compound; space group; system; functional; remark; result; measured
Ga₂SSeTe; No. 8; -; vdW-DF2; -; "shear modulus (Hill average) 14.91 GPa; Young's modulus (Hill average) 37.42 GPa; Poisson's ratio (Hill average) 0.255; longitudinal speed of sound in a polycrystal 3.264 km/s; transverse speed of sound in a polycrystal 1.872 km/s; elastic Debye temperature 200.3 K"; -
Nb-Ni-Pt compound Nb₆NiPt; No. 200; -; r2SCAN meta-GGA; -; "Poisson's ratio (Hill average) 0.312; longitudinal speed of sound in a polycrystal 5.665 km/s; transverse speed of sound in a polycrystal 2.963 km/s; elastic Debye temperature 385.2 K"; -
ZrTaNbWS₈; No. 8; -; MS0; -; computed band gap 0.00 eV; -
copper mercury tin telluride Cu₂HgSnTe₄; No. 121; +2.4% [001] uniaxial strain; HSE12s; -; computed smallest direct gap 0.410 eV; -
In₄B₂As₅Sb; No. 156; -; BEEF-vdW; -; "elastic constant C44 20.44 GPa; Poisson's ratio (Hill average) 0.348; Vickers hardness (empirical estimate) 2.581 GPa; longitudinal speed of sound in a polycrystal 3.740 km/s; transverse speed of sound in a polycrystal 1.804 km/s; elastic Debye temperature 204.5 K"; -
V₂CrS₄Se₂; No. 156; +2.25% biaxial strain parallel to (0001), zero out-of-plane strain; r2SCAN+rVV10; -; computed band gap 0.00 eV; -
Hf2SSe3; -; sheet; HSE03; -; computed band gap 1.24 eV; -
CuAl; P-6m2; -; DFT (PBEsol); -; energy of formation -0.01 eV/atom; CuAl (η2, C2/m): formation enthalpy = -39.9 kJ/mol
ZnBH₅; No. 15; -; HSE06 hybrid DFT; -; computed band gap 3.82 eV; -
La3TiO4Cl5; Pnma; -2% biaxial strain in the (100) plane; DFT-LDA; -; computed band gap 3.49 eV; -
Pt-Co-Ni compound PtCoNi₆; No. 25; -; DFT-LDA; -; net moment 0.75 μB/atom; -
VTaMoMn; P42/mmc; -; r2SCAN meta-GGA; doubtful: a missing or small moment may come from starting with too little spin, or none; energy of formation -0.03 eV/atom; -